DFT results

compound; system; theory; remark; result
CoH(PF3)2* → CoH(PF3)* + PF3* on Co/Si-terminated CoSi2(110); -; rev-vdW-DF2; -; "Co-P distance in the transition state (breaking bond) 2.15 Å; magnitude of the transition state's imaginary frequency (rigid slab) 66 cm-1; net Bader charge on the adsorbate in the transition state -0.47 e; zero-point correction to the forward barrier -0.04 eV"
clean 4H-SiC(11-20) after uptake of 3.7 HCl/nm²; 1.07 nm² supercell; r2SCAN+rVV10; from a provisional projection; "mean ICOHP of the intact back bonds to C before the modification (surface Si bonded to 1 Cl of the added atoms) -8.46 eV; mean ICOHP of the intact back bonds to C after the modification (surface Si bonded to 1 Cl of the added atoms) -7.39 eV"
the reaction SiF2N(CH3)2* → N(CH3)2* + SiF2* on Si/Ti-terminated Ti5Si3(0001); -; RPBE//rev-vdW-DF2; "not checked against measurements; the program warned about an electronic state"; reaction energy (each species adsorbed separately) 0.35 eV
single nickel adatom at a close-packed step of V(110); -; transition-state theory on RPBE with PBEsol's prefactor; "the same calculation in r2SCAN+rVV10 missed its lab check on barriers; the adatom is metastable, as it's lower once it enters or rearranges the surface"; "rate per path of descending the step by a hop (25 °C) 4.2e-07 s⁻¹; rate per path of descending the step by a hop (100 °C) 0.0025 s⁻¹; rate per path of descending the step by a hop (250 °C) 49 s⁻¹; rate per path of descending the step by a hop (400 °C) 12000 s⁻¹"